Computed values

Calculations on V$_3$O$_2$Te$_4$ (20$\bar{1}$) in No. 12 with r2SCAN yield a surface energy of 0.03 J/m². Calculations on LiHf$_3$Se$_6$ in No. 164 with r2SCAN+rVV10 yield a plasma frequency along b of 3.30 eV, a plasma frequency along c of 0.31 eV and a highest plasma frequency of any direction of 3.30 eV. With r2SCAN, we obtain for SrAg$_2$SiS$_4$ in No. 23 an electron-phonon coupling λ with 0.1 holes per atom in r2SCAN of 0.39, a logarithmic mean energy of the phonons that couple with 0.1 holes per atom in r2SCAN of 9.6 meV, a superconducting temperature by anisotropic theory with 0.1 holes per atom in r2SCAN of 0.4 K and a superconducting temperature with 0.1 holes per atom in r2SCAN of 0.3 K. With r2SCAN+rVV10, we obtain for CsTmCdTe$_3$ in No. 63 a shear modulus of 15 GPa and a Young's modulus of 37 GPa. Calculations on ZnBe$_3$Te$_4$ (100) in No. 215 with r2SCAN+rVV10 yield a surface energy of 0.76 J/m². With r2SCAN, we obtain for Ca$_2$AgSi$_3$ in No. 69 a net magnetic moment of 0.00 μB per atom. Calculations on Mn$_4$FeGa$_5$ in No. 123 with r2SCAN yield a formation energy of -0.20 eV per atom. Calculations on ErZrMn4Si4 in P4/mmm (gap: HSE06, wavelength: 193, period: 100, width: 30, height: 150) with an index that was given by hand (remark: with an index that was given by hand) yield a wire-grid extinction ratio at 193 nm of 22.0 dB, a wire-grid transmittance at 193 nm of 33 %, a film's refractive index n at 193 nm of 1.80 and a film's extinction coefficient k at 193 nm of 2.54. With Eliashberg theory (on r2SCAN's linear response, with PBEsol's spin-orbit correction), we obtain for HfRhSi in No. 62 a Sommerfeld coefficient γ in r2SCAN, with any correction for spin-orbit coupling of 7.73 mJ/(mol K²), a superconducting temperature by anisotropic Eliashberg theory in r2SCAN, with any correction for spin-orbit coupling of 5.0 K, an electron-phonon coupling λ of 0.71, a superconducting temperature by isotropic Eliashberg theory in r2SCAN, with any correction for spin-orbit coupling of 4.7 K, a spread of the superconducting gap over the Fermi surface in r2SCAN, with any correction for spin-orbit coupling of 30 % and a London penetration depth without defects in r2SCAN, with any correction for spin-orbit coupling of 91 nm. With HSE06, we obtain for NdTm$_3$S$_6$ in No. 11 (remark: 4f levels left out) a computed band gap of 1.79 eV. Calculations on Mg$_4$TeSe$_2$S (114) in No. 115 with r2SCAN+rVV10 yield a surface energy of 0.58 J/m². Calculations on LaBO3 in Pnma with strained cells' levels (r2SCAN, without spin-orbit coupling) yield an electrons' deformation potential of 3.9 eV. Calculations on W$_2$Fe$_{21}$B$_6$ in No. 225 with r2SCAN yield a largest atomic moment of 3.11 μB, a magnetisation of 1.78 T, a size of the spin polarisation at Fermi level of 2 % and a lead of parallel spins over the best other order of 49 meV per magnetic atom. With r2SCAN+D4, we obtain for β-GaS in No. 194 a density of 3.91 g/cm³ and an energy above competing phases of -92 meV/atom. Experiment gives it a density of 3.86 g/cm³ (298 K). Calculations on MgCd2O3 in Cmc21 with Meep, on r2SCAN with the gap of HSE06 yield a wire grid's extinction ratio at 193 nm of 10.3 dB and a wire grid's transmittance at 193 nm of 52 %. Calculations on monoclinic Cu$_2$GeS$_3$ (gap: own, wavelength: 589, thickness: 500) with r2SCAN yield a computed height of the onset of absorption above the band gap of 0.07 eV, a computed Kane energy of the transition across the least direct gap of 1.25 eV, a refractive index at 589 nm of 3.31 and a birefringence at 589 nm of 0.312.